* Hf2Ti4Ga3C3 (space group C2/c, No. 15): r2SCAN meta-GGA volume per atom 14.3 Å3/atom
* BiBSe3O9 (space group P21/c, No. 14): r2SCAN meta-GGA volume per atom 13.6 Å3/atom
* FeRh15Ir4 (space group P4/mmm, No. 123), Mössbauer hyperfine parameters of 193Ir: r2SCAN meta-GGA average isomer shift relative to Ir metal 0.68 mm/s
* PtSn5Se4 (space group I4/mmm, No. 139): r²SCAN+rVV10 unscreened Drude ħω_p 3.82 eV, minimum principal-axis bare plasma energy ħω_p,min 2.24 eV, lowest plasmon frequency 15.88 eV, plasmonic FOM (−Re ε/Im ε) at 633 nm 0.06, total solar absorptance of an opaque surface 39 %, VLT (10 nm film) 16 %
* Sc2MgPt4Al (space group P4/mmm, No. 123): r2SCAN meta-GGA real dielectric function ε_1(633 nm) -8.6, ε_2 at 633 nm 11
* Li2SrOsCl8 (space group P-1, No. 2): r²SCAN+rVV10 nearest-neighbour Os–Cl distance 2.29 angstrom, nearest-neighbour Li–Cl distance 2.34 angstrom, nearest-neighbour Sr–Cl distance 2.81 angstrom
* La2Pt3AuZn4 (space group P-4m2, No. 115): r2SCAN meta-GGA mean Bader charge on lanthanum atoms 1.68 e, mean Bader charge on platinum atoms -1.26 e, mean Bader charge on gold atoms -0.75 e, mean Bader charge on zinc atoms 0.29 e
* Cs2KSc3F12 (space group R-3m, No. 166): r2SCAN meta-GGA electron mass m* in the basal (ab) plane 3.4 m0